gaseous NMe3 (name: trimethylamine) was studied in ωB97M-V//ωB97X-D3(BJ), where its energy of the optimised cation relative to the vertically ionised molecule equals -0.68 eV. a Si dangling bond (backed by three O) with added H near the interface of SiO2 on Si(001) (model 4) (3.8 Å into the amorphous SiO2 from interface 1) was studied in HSE06 (remark: one site in one model; shallow levels aren't counted; a lower structure may be missing), where its most stable charge state over the full Si bandgap equals 0.00 e. Within HSE06 (partly with r2SCAN force constants) + T-matrix and Boltzmann transport, an iridium substitutional (IrC) in cubic diamond (carbon) (charge +1, no free-carrier scattering, 1e20 defects/cm³, 300 K, relaxation-time approximation) (remark: the same calculation in r2SCAN missed its lab check on dopants that give free carriers; from a small supercell, whose images affect the defect strongly) is found to have a phonon frequency at 50% thermal conductivity accumulation of 14 THz and a phonon mean free path (MFP) at which cumulative κ reaches 50% of the total of 160 nm. Within r2SCAN+rVV10, the reaction O-H* + O-TiCl3* → (O)2TiCl2* + HCl (later ligand exchange; following O-H* + TiCl4 → O-TiCl3* + HCl; the grafted Ti is bonded to one O and one OH of the surface) on anatase TiO<sub>2</sub>(001) ALD starting surface with 4.7 terminal hydroxyls (OH) per nm² (1.28 nm² cell) is found to have a d(H–Cl) at the TS (bond formed) of 1.47 Å, a d(O–H) at the TS (bond cleaved) of 1.29 Å, a d(Ti–Cl) at the TS (bond cleaved) of 2.68 Å and a lower bound on ν<sub>imag</sub> at the transition state of 565 cm⁻¹. An In atom (neighbours O at 2.12, 2.13, 2.15, 2.18, 2.29 and 2.31 Å; nearest metal In at 3.11 Å; 2.67 Å from the defect) at interstitial H (charge +1; as a hydroxyl; nearest metals In at 2.6 Å, In at 2.7 Å, In at 2.8 Å, Ga at 3.0 Å and In at 3.2 Å) in amorphous In-Ga-Zn-O (In:Ga:Zn = 10:1:1) was studied in HSE06 ΔSCF on r2SCAN geometries (remark: not checked against measurements; a learned potential made the glass; without the cell's charged background, about 0.2 eV higher per unit of positive charge), where its In 3d core-level binding energy shift relative to the In average in the defect-free film equals -0.04 eV. the cleavage of adsorbed SiI<sub>2</sub>N(CH<sub>3</sub>)<sub>2</sub> into adsorbed SiIN(CH<sub>3</sub>)<sub>2</sub> and one I adatom on the Si-terminated (021) face of TiSi<sub>2</sub> in the C49 structure (lattice constants ordered a < c < b) was studied in rev-vdW-DF2, where its d<sub>TS</sub>(Si-I), breaking bond equals 4.50 Å, its magnitude of the TS imaginary frequency with the slab atoms held fixed equals 23 cm⁻¹, its total net Bader charge of the adsorbed species in the TS geometry equals -0.87 e and its ZPE correction to E<sub>a</sub>,fwd equals -0.01 eV. Within rev-vdW-DF2, the elementary step HCO* → CH* + O* on the Ru/Si-terminated (110) surface of RuSi in the CsCl structure type (remark: not checked against measurements) is found to have an energy of reaction with all species adsorbed separately of -0.38 eV. A C atom (in C6H4N3; bonded to N and 2 C; one of 2 alike) of reacted benzotriazole (split into C6H4N3 (on Zr) and H (on O)) on hydroxylated monoclinic ZrO2(-111), with 4.5 bridging OH per nm² (coverage 0.75 per nm²) was studied in PBEsol ΔSCF on r2SCAN+rVV10 geometries (remark: its lab check passed, but had no case like this; other products may be lower), where its carbon 1s ionisation energy referred to the adsorbate-free surface's vacuum level after calibration against a single measured line equals 290.27 eV. Within r²SCAN, Nb at the coincidence interface of Mo(110) with Ru(0001) (substituting on the most open Mo site, one solute atom per 1.05 nm², matched at 15:16 surface cells, rotated by 24.7°, Ru strained by 3% and 0.9%) (remark: not checked against measurements; an idealized interface, with no sites tried inside the Ru) is found to have an energy change on moving the solute from a substitutional site in bulk Mo to the segregation site of -0.08 eV. a two-atom system of uncharged S and Cs in free space (lowest electronic state found, relative to the separate atoms) was studied in scalar-relativistic Hartree-Fock (remark: not checked against measurements), where its interaction energy ΔE<sub>int</sub> at 1.2 Å equals 84.45 eV, its interaction energy ΔE<sub>int</sub> at 1.3 Å equals 57.59 eV, its interaction energy ΔE<sub>int</sub> at 1.4 Å equals 39.13 eV, its interaction energy ΔE<sub>int</sub> at 1.5 Å equals 26.68 eV, its interaction energy ΔE<sub>int</sub> at 1.6 Å equals 18.37 eV and its interaction energy ΔE<sub>int</sub> at 1.8 Å equals 8.662 eV. The etch step (*Si)2(*SiCl)SnCl + HCl(g) → (*Si)2SnCl2 + *SiHCl (HCl breaking the Sn-Si dimer bond; Sn in place of the reacting Si atom) on Si(100)(2×1) with two Cl atoms per dimer (one on each Si) (1.18 nm² cell) was studied in RPBE//r2SCAN+rVV10 (remark: not checked against measurements), where its adsorption energy of the pre-reaction complex (negative if exothermic) equals 0.02 eV and its product energy relative to the separated reactants equals 1.02 eV. gaseous W(CO)5(NH3) (name: amminepentacarbonyltungsten) was studied in B2GP-PLYP-D3(BJ)//ωB97X-D3(BJ) (remark: not checked against measurements), where its vertical ionisation energy (VIE) equals 7.75 eV, its adiabatic ionization potential equals 7.65 eV, its vertical EA equals 0.68 eV, its AEA equals 0.86 eV and its vertical photodetachment energy of the anion equals 0.91 eV. Within scalar-relativistic r2SCAN, a two-atom system of uncharged K and In in free space (lowest electronic state found) is found to have an energy of the next electron configuration found above the lowest at 0.45 Å separation of 0.01 eV, an energy of the next electron configuration found above the lowest at 0.5 Å separation of 0.27 eV, an energy of the next electron configuration found above the lowest at 0.6 Å separation of 0.04 eV, an energy of the next electron configuration found above the lowest at 1.8 Å separation of 0.99 eV, an energy of the next electron configuration found above the lowest at 2 Å separation of 0.95 eV and an energy of the next electron configuration found above the lowest at 2.2 Å separation of 0.71 eV. The reaction N-H* + butanal → N-(butanal·H)* on β-Si<sub>3</sub>N<sub>4</sub>(0001) with surface group densities of 6.0 nm⁻² (OH) and 6.0 nm⁻² (NH) (1.50 nm² cell, gas at 10 Pa) was studied in transition-state theory on HSE06-D3(BJ)//r2SCAN+rVV10 (remark: r2SCAN+rVV10 missed its lab check on sticking probabilities; a lower path may exist; the slab has a lower form; with estimated vibrations), where its base-10 logarithm of the unimolecular rate constant from the adsorbed state in s⁻¹ at 250 °C equals -12.3. Within rev-vdW-DF2//r2SCAN+rVV10, the reaction RuO4 → RuO3* + O* (opening one of the surface's Si-O bonds) on dried amorphous SiO<sub>2</sub> with 1.4 × 10¹⁴ free OH/cm² and strained, exposed surface Si (1.45 nm² cell) (remark: not checked against measurements; one patch of a glass that a learned potential made; the slab has a lower form) is found to have an energy of the adsorbed products relative to the separated reactants, with surface annealing of -0.11 eV. Within r²SCAN, t-phase ZrO<sub>2</sub> (space group P42/nmc) with 37.5 cation% Sn (stress-free, one quasi-random Zr20Sn12O64 cell) (remark: the same calculation in r2SCAN+rVV10 missed its lab check; functionals disagree widely) is found to have an average clamped static dielectric constant of 62.7, a lowest principal static dielectric constant at constant strain of 16.0, an intermediate principal clamped static permittivity ε^S of 65.3 and a greatest principal value of the static relative permittivity tensor at zero strain change of 106.9.